Task: estimate the HSEsol result for NaAuC$_2$ (P4/mmm).
Answer: calculated bandgap 1.7 eV

Task: estimate the DFT (r2SCAN) result for a neutral germanium-on-cobalt antisite defect (Ge$_\text{Co}$) (next to 2 As and 2 Ge) in La$_2$Co$_4$Ge$_3$As (P4mm) (30-atom cell).
Answer: mean density of states in a window of roughly ±0.4 eV centred on E$_F$ 0.575 states/eV per atom, electron spin polarization in an energy window around E$_F$ -8.47 %, net spin magnetization integrated over the cell 9.932 μB and highest spin moment of any atom 1.303 μB

Task: estimate the r2SCAN+SOC result for arsenic incorporated on the silicon sublattice (As$_\text{Si}$) in Sc$_2$SiS (Cmcm) (1 in 8).
Answer: mean density of states in a window of roughly ±0.4 eV centred on E$_F$ 0.473 states/eV per atom

Q: What does hybrid DFT (HSE06) give for silver incorporated on the zinc sublattice (Ag$_\text{Zn}$) (site 1 of 2) in InZnBr$_3$ (P1) (1 in 6) (remark: doubtful: it includes the strain energy of another functional's geometry)?
A: The substitutional energy is 2.2 eV.

Q: What does r2SCAN+SOC give for the (11$\bar{2}$0) surface plane of Nb$_4$B$_2$SnS (P$\bar{6}$m2) (4.9 Å film) (remark: doubtful: it includes the strain energy of another functional's geometry)?
A: The surface energy is 2.4 J m⁻².

Q: What does DFT-PBEsol give for lithium incorporated on the silver sublattice (Li$_\text{Ag}$) in alpha-silver gallium oxide (R$\bar{3}$m) (1 in 7)?
A: The substitutional energy is -2.1 eV.

Q: What does hybrid DFT (HSE06) give for a neutral vacancy on the iron sublattice (V$_\text{Fe}$) in Ba$_2$TiFeO$_6$ (Fm$\bar{3}$m) (40-atom cell, from the pure elements) (remark: doubtful: it includes the strain energy of another functional's geometry)?
A: The defect formation enthalpy ΔH$_f$ is 9.6 eV.

Q: What does DFT (LDA) give for the (100) surface of Cs2CuBrCl6 (I4/mmm) (7.5 Å film)?
A: The E$_{vac}$ − E$_{CBM}$ is 6.1 eV.

Q: What does hybrid DFT (HSE06) give for CdAlSbS (R3m)?
A: The calculated bandgap is 1.0 eV.

Task: estimate the hybrid DFT (HSE06) result for Ba$_2$GaNbO$_6$ (P4/mmm).
Answer: calculated largest spacing between adjacent energy levels near the Fermi level 1.938 eV and calculated E$_{gap}$ (HOMO-LUMO) 1.938 eV

Task: estimate the r2SCAN+D3(BJ)-ATM result for Si replacing Bi (SiBi) (site 2 of 2) in rhombohedral Bi2ScLaO6 (R3) (1-in-6 replacement) (remark: doubtful: the cells may differ in a second way, such as a distortion that only some of them made, so their differences needn't come from the stated change).
Answer: substitutional energy -3.8 eV

Task: estimate the HSEsol result for the (11-20) surface of KClF2 (R-3m) (10.8 Å film).
Answer: E$_{vac}$ − E$_{CBM}$ 2.3 eV